DFT results

- ZnBa2Sb2 (space group Cmc21): HSE06 ρ 5.293 g/cm³, mean nearest-neighbor separation 3.071 angstrom, length of lattice vector a 4.787 angstrom, length of lattice vector b 18.02 angstrom, lattice constant c 8.491 angstrom, average distance between Sb and its 2 nearest neighbours 2.893 angstrom
- CoZrC (space group P-62m), (10-10) slab, slab thickness = 10.3 Å: r2SCAN work function Φ 3.4 eV
- B2 RhAl (space group Pm-3m), Li substituting for Al, 1 in 16: WC (remark: doubtful: it includes the strain energy of another functional's geometry) substitution energy E_sub 0.6 eV
- TaZr2TiSe8 (space group P2/m): r²SCAN+D3(BJ)+SOC computed E_g 0.0 eV
- TiZrMg2, (110) slab, thickness ~8 Å, Zn replacing the outermost Mg atoms: HSE06 mean density of states in a window of roughly ±0.2 eV centred on E_F 0.679 states/eV per atom
- SrNbO3 (space group Pnma), (001) surface, 11.3 Å film: r2SCAN mean nearest-neighbor separation 2.088 angstrom, geometric slab thickness excluding atomic radii 10.48 angstrom, separation of the closest pair of atoms 1.840 angstrom
- CuTi4Se8 (space group I-4m2), neutral carbon at an interstitial site, 26-atom supercell: PBEsol mean density of states in a window of roughly ±0.4 eV centred on E_F 0.355 states/eV per atom
- Ru2Ir3Cr (space group Amm2): MACE-MPA-0 (machine-learned potential) bulk modulus K 361 GPa